At the HSE06 level, VTe (Cmcm) (+2% biaxial (001) strain at constant perpendicular cell length) shows a calculated E_gap of 0.5 eV.